We ran r2SCAN on SrLaNbO<sub>5</sub> in Pna2<sub>1</sub>, #33 (NM calculation) and found that its formation energy is -3.34 eV per atom.
When Ag2Zn2SiO5 in Ibam is calculated with r2SCAN, the formation energy is -1.61 eV per atom.
We ran r2SCAN on TlCrTe<sub>2</sub> in P-3m1, #164 and found that its formation energy is -0.45 eV per atom.
When Mg<sub>5</sub>CBi<sub>2</sub> in Pnma, #62 is calculated with r2SCAN+rVV10, the formation energy is -0.16 eV per atom.
We ran r2SCAN on SiBr4 in Pbcn and found that its formation energy is -0.92 eV per atom.
When YRu<sub>3</sub>P<sub>4</sub> in P2<sub>1</sub>/c, #14 (NM calculation) is calculated with r2SCAN+rVV10, the formation energy is -0.91 eV per atom.
When AuSbF<sub>2</sub> in C2, #5 is calculated with r2SCAN+rVV10, the formation energy is -1.62 eV per atom.
When Co<sub>3</sub>Te<sub>4</sub> in Fd-3m, #227 is calculated with r2SCAN, the formation energy is -0.09 eV per atom.